Within MACE-MPA-0 (machine-learned potential), Lu$_4$Te$_3$SO$_3$ in No. 5 (remark: doubtful: the cell and its end members may not have kept one structure) is found to have a mixing energy relative to Lu$_4$Te$_3$S$_4$ and Lu$_4$Te$_3$O$_4$ in the C2/m structure of 49.72 meV atom⁻¹.